Calculated properties

Crystal  Symmetry  System  Functional  Result
monoclinic LiZnGa2  P2/m, no. 10  -  MACE-MPA-0 (machine-learned potential)  enthalpy of formation -0.16 eV/atom
CuSbS2  Pnma  +5.4% shear strain between [100] and [001]  DFT (PBEsol)  electron effective mass 0.61 m_e
rhombohedral Pd4Al3Ge  R3, no. 146  -  DFT (r2SCAN)  DOS within ~0.2 eV of E_F 0.198 states/eV per atom
tetragonal ordered BaZr0.5Ti0.5O3  P4/mmm, no. 123  under biaxial strain of +2% in the (100) plane  PET-MAD-S 1.6 (machine-learned potential)  mean atomic volume 14.2 A^3/atom